DFT results

Calculations on interstitial P in zinc-blende InAs (F-43m) with the study of a defect (r²SCAN+rVV10, against HSE06's band edges) yield a defect's formation energy in mid-gap, under the growth that favours it of 2.58 eV and an interstitial's formation energy in mid-gap, from its element of 2.58 eV.
Calculations on an Ag interstitial in In₃GaO₆ (R-3, No. 148) with the study of a defect (r²SCAN, against HSE06's band edges) yield a defect's formation energy in mid-gap, under the growth that favours it of 2.71 eV and an interstitial's formation energy in mid-gap, from its element of 2.71 eV.